First-principles data

Crystal; System; Functional; Machine-learning force field (MLFF) adsorption energy ΔE_ads of N at a geometry relaxed only with the MLFF [eV]; Machine-learning force field (MLFF) adsorption energy ΔE_ads of O at a geometry relaxed only with the MLFF [eV]; E_ads(N) − E_ads(O) from an MLIP (MLIP-relaxed structure, no DFT relaxation) [eV]
(110)-oriented L21 Fe2CrAl surface; slab: large; learned potential, on a structure that it relaxed and DFT didn't; -1.44; -1.17; -0.27